DFT results

## (100)-oriented TaRh2Ni surface [I4/mmm], thickness t = 7.7 Å
r²SCAN results
work function: 4.60 eV

## (001)-oriented YZn2Ge2 surface [Cmcm], thickness t = 6.0 Å
mBEEF results
work function: 4.31 eV

## (001)-oriented TiTa2W8 surface [C2/m], thickness t = 13.7 Å
r2SCAN+SOC results
work function: 3.98 eV

## TaSnSSe3, Bi substituting for Se (next to 1 Sn and 2 Ta) in a sheet, 4.17% Bi
AM05 results
remark: doubtful
work function: 5.09 eV

## CoSn4 [P4/nbm], (100) surface, 12.4 Å film
OFR2 results
work function: 4.10 eV

## (110)-oriented Zr2Co3Si4 surface [Cmce], thickness t = 9.6 Å
GGA-PBEsol results
work function: 4.44 eV

## FeIrPt6 [I4/mmm], (100) surface, 9.6 Å film
HISS results
remark: doubtful
work function: 5.47 eV

## (100)-oriented CaCu9Cd2 surface [P4/mbm], thickness t = 8.3 Å
r2SCAN+SOC results
work function: 4.42 eV

## (10-10)-oriented TaWGe surface [P-62m], thickness t = 6.1 Å
optB88-vdW results
work function: 4.84 eV

## (100)-oriented Pd8SnAs2 surface [P-1], thickness t = 8.9 Å
BEEF-vdW results
work function: 4.98 eV

## KYbS2, (11-20) film, about 8 Å thick, with Rb for the outermost K
GGA-PBEsol results
work function: 4.39 eV

## (11-20)-oriented Ru3Ni surface [P-6m2], thickness t = 6.7 Å
GGA-PBEsol results
work function: 4.58 eV